formula  case  theory  remark  imaginary wavenumber of the unstable mode along the path with the membrane kept stationary [cm⁻¹]
one Ar atom on free-standing graphene with a six-atom hole (one ring)  at the transition state for passing through  r²SCAN+rVV10  within the noise  31
one Kr atom on free-standing monolayer h-BN with a four-atom hole (one N and its three neighbours) whose 6 rim atoms are replaced by O  activated complex for permeation  r²SCAN+rVV10  within the noise  87
single Cl2 molecule interacting with a perfect freestanding hexagonal SiO2 bilayer  activated complex for permeation  r²SCAN+rVV10  within the noise  96